Au6 Ti1 Zn1 [P4/mmm, No. 123]
functional: SevenNet-l3i5 (machine-learned potential)
volume: 17.5 Å³/atom

Ba6 S1 Se4 [C2/m, No. 12], ε_biax = -1% in the (100) plane
functional: r2SCAN
volume: 38.8 Å³/atom

Au1 Ba4 Pt2 Zn1 [P-6m2, No. 187]
functional: WC
volume: 35.7 Å³/atom

Fe3 Ge1 N1 [Cmcm, No. 63]
functional: PBEsol
volume: 10.2 Å³/atom

ordered Hf0.25Zr0.75N [C2/m, No. 12], uniaxial strain ∥ [100]: +1.5%
functional: vdW-DF2
volume: 12.8 Å³/atom

Ni2 S1 Se2 [R-3m, No. 166], under 6 GPa
functional: r2SCAN+rVV10
volume: 14.9 Å³/atom

Fe2 Hf1 Pd9 [P4/mmm, No. 123], ε_biax = +1% in the (110) plane
functional: PBEsol
volume: 14.7 Å³/atom

Cd1 Cu2 S2 Se2 Sn1 [P1, No. 1], P1 configuration, 67% heteroatomic pairs
functional: PET-MAD-S 1.6 (machine-learned potential)
volume: 22.8 Å³/atom